Computed values

formula & space group & system & method & remark & result \\
\hline
monoclinic ZrO2 & P21/c & C on O's site next to Y on Zr's site, charge 0, spin 1/2, on the O site with 3 Zr at a mean 2.09 Å, about C1 symmetry, nucleus: Zr with 7 O at 2.04 to 2.28 Å, 3.17 Å from the atom with the most spin & DD-PBE0 on HSE06 geometries & - & ⁹¹Zr quadrupole coupling constant C$_Q$ -29.8 MHz; atomic spin population (Voronoi partitioning) 0.012 electrons \\
HfZrO4 & Pc & Ga on Hf's site next to Ti on Hf's site, polar orthorhombic phase, Hf and Zr in alternate (001) planes, charge 0, spin 1/2, about C1 symmetry, nucleus: Zr with 7 O at 2.03 to 2.29 Å, 3.53 Å from the atom with the most spin & DD-PBE0 on HSE06 geometries & not checked against measurements; a lower, rearranged state exists & ⁹¹Zr quadrupole coupling constant C$_Q$ -28.9 MHz \\